First-principles data

[r2SCAN meta-GGA] an O dangling bond (backed by one Si) with added H near the interface of SiO2 on the polar faces of 4H-SiC, 3.3 Å into the amorphous SiO2 from interface 1, the Si face, (0001), of 4H-SiC against SiO2 (remark: one site in one model; a lower structure may be missing; the same calculation in HSE06 missed its lab check): binding energy (positive if bound) relative to a free H atom (charge 0 before and after) = 5.52 eV, binding energy (positive if bound) relative to a free H atom (Fermi level at the VBM of 4H-SiC) = 5.52 eV, binding energy (positive if bound) relative to a free H atom (Fermi level at mid-gap of 4H-SiC) = 4.81 eV, binding energy (positive if bound) relative to a free H atom (Fermi level at the CBM of 4H-SiC) = 3.51 eV
[HISS] missing O atom with H added, near the boundary of amorphous SiO2 on amorphous InGaZnO4, 6.3 angstroms inside the InGaZnO4 (amorphous) from interface 2 (remark: one site in one model; an unsure charge correction; a lower structure may be missing; the passivant doesn't stay bonded at the defect; not checked against measurements): binding energy (positive if bound) relative to a free H atom (Fermi level at the VBM of amorphous InGaZnO4) = 6.06 eV, binding energy (positive if bound) relative to a free H atom (Fermi level at mid-gap of amorphous InGaZnO4) = 4.29 eV